At the r2SCAN+rVV10//rev-vdW-DF2 level, the reaction HCOOH* → CHOH* + O* on Ru(10-15) precovered with 1.2 dmbd per nm² (1.69 nm² cell, dmbd: 2,3-dimethylbutadiene) (remark: the same calculation in rev-vdW-DF2 missed its lab check on clean surfaces' barriers; the clean surface was searched harder than the layer; the clean surface's cell may differ in width) shows a transition-state destabilization relative to the clean surface, both energies referenced to the gas (positive = less stable) of 0.00 eV.
According to RPBE//rev-vdW-DF2, the surface reaction MoF5_ads → MoF4_ads + F_ads on Mo(110) with 3.6 × 10¹⁴ cm⁻² of preadsorbed C2H5 (A = 1.12 nm²) (remark: the clean surface's value is doubtful) has a transition-state destabilization relative to the clean surface, both energies referenced to the gas (positive = less stable) of 0.60 eV.